Computed values

| Compound | Space group | Functional | Remark | Result |
|---|---|---|---|---|
| Sc2V3Sb4 | P63/mmc | r²SCAN+rVV10 | the magnetic order is undecided | magnetic moment 0.01 μ_B/atom |
| LaP2V | Cm | r²SCAN+rVV10 | - | magnetic moment 0.03 μ_B/atom |
| Ni4PSe4Y | P3 | r²SCAN+rVV10 | - | average volume per atom 18.9 Å^3/atom |
| Al4AuPt4Rh2Y | I4/mmm | DFT-r2SCAN | - | E_f -1.09 eV atom⁻¹ |